NiAuSnSb (P3m1, no. 156) by WC → DOS within ~0.4 eV of EF 0.463 states/eV per atom
MoSeTe (P6₃mc, no. 186), neutral Te vacancy, 24-atom cell, from the pure elements by r2SCAN+rVV10 → defect formation enthalpy ΔHf 2.65 eV
CsRbLa₂O₄ (P6̄m2, no. 187), Ba dopant on a La site, 1 in 8 by hybrid DFT (HSE06) (remark: doubtful: it includes the strain energy of another functional's geometry) → substitutional energy 5.08 eV
CaPtCuGa2 (I-4m2), (100) surface, 8.2 Å film by BEEF-vdW → DOS within ~0.2 eV of EF 0.430 states/eV per atom
BeAg₂SnTe₂S₂ (C2, no. 5) by DFT-PBEsol → V/N 24.6 Å³/atom
SrMgO₂ (P3₁21, no. 152) by mBEEF (remark: doubtful) → directional harmonic mean hole mass ⟨1/mh*⟩⁻¹ 3.523 m_e
Cu₂InMnSe₄ (I4̄2m, no. 121), Ni dopant on a Mn site, 1 in 4 by DFT (r2SCAN) → a 5.712 Å, lattice constant c 11.31 Å, ⟨dNN⟩ (dopant site, 4-fold coordination) 2.354 Å, ΔV_atom/V_atom -1.360 %
Nb₄C₂SiSn (P6̄m2, no. 187), neutral Nb-on-Si antisite, 32-atom cell by DFT-PBEsol → DOS within ~0.4 eV of EF 0.510 states/eV per atom
In₅GaAs₃Sb₃ (P3m1, no. 156), neutral In self-interstitial, 36-atom cell, from the pure elements by SevenNet-l3i5+D3(BJ) (machine-learned potential) → defect formation enthalpy ΔHf 1.52 eV
Zr2Fe2In (P4/mbm), Hf substituting for Zr, 1 in 12 by DFT-PBEsol → DOS within ~0.4 eV of EF 0.938 states/eV per atom, spin polarisation in the vicinity of the Fermi level -19.30 %, total spin magnetic moment of the cell 15.03 Bohr magnetons, largest atomic spin magnetic moment 1.561 Bohr magnetons
(112̄0)-oriented Mg₃La₂Zn₃ surface (R3m, no. 160), 7.5 Å film by hybrid DFT (HSE06) → vacuum work function 3.45 eV
(110)-oriented MgAg₈Sn₂ surface (C2/m, no. 12), 7.9 Å film by r2SCAN+rVV10 → vacuum work function 4.28 eV
Ti4TaRu (C2/m), (010) surface, 8.9 Å film by DFT (r2SCAN) → DOS within ~0.2 eV of EF 1.192 states/eV per atom
(100)-oriented WFe₂Ni surface (I4̄m2, no. 119), 7.2 Å film by r2SCAN+rVV10 → calculated bandgap energy 0.00 eV
(100)-oriented hafnium digermanide surface (Cmcm, no. 63), 9.5 Å film by hybrid DFT (HSE06) → DOS within ~0.2 eV of EF 0.412 states/eV per atom
Pd₈Sn (I4/mmm, no. 139) by SevenNet-l3i5 (machine-learned potential) → ΔHf -0.24 eV/atom